DFT results

| formula | space group | method | result |
|---|---|---|---|
| celestine (SrSO4) | Pnma | r2SCAN | optical dielectric constant 2.68; lowest optical phonon frequency ω_opt(Γ) -11 cm⁻¹; ω_max(Γ) with LO–TO splitting 1263 cm⁻¹ |
| Rb2UZrO6 | P4mm | r2SCAN | optical dielectric constant 4.74; lowest optical phonon frequency ω_opt(Γ) 103 cm⁻¹; ω_max(Γ) with LO–TO splitting 766 cm⁻¹; wavenumber of the lowest infrared-active vibration 103 cm⁻¹; static birefringence 0.070 |
| Hg(OH)F | Pmn21 | r2SCAN | optical dielectric constant 4.13 |
| NaTl2BiF6 | Fm-3m | HSE06 | optical dielectric constant 2.72; lowest optical phonon frequency ω_opt(Γ) -76 cm⁻¹; ω_max(Γ) with LO–TO splitting 467 cm⁻¹ |
| BaB2O4 | Pbcn | r2SCAN | optical dielectric constant 2.66; lowest optical phonon frequency ω_opt(Γ) 36 cm⁻¹; ω_max(Γ) with LO–TO splitting 1560 cm⁻¹ |
| RuSeS | P213 | r2SCAN | optical dielectric constant 15.52; lowest optical phonon frequency ω_opt(Γ) 154 cm⁻¹; ω_max(Γ) with LO–TO splitting 382 cm⁻¹; dielectric factor 1/ε∞ − 1/ε0 in the Fröhlich coupling 0.0127 |
| Ba2PdTiO6 | Fm-3m | r2SCAN | optical dielectric constant 8.88; min. optical phonon freq. 133 cm⁻¹; ω_max(Γ) with LO–TO splitting 716 cm⁻¹; largest principal refractive index 2.98; largest principal Born effective charge of Ti 9.38 e |
| TaNbO2I4 | Cm | r2SCAN | optical dielectric constant 6.87 |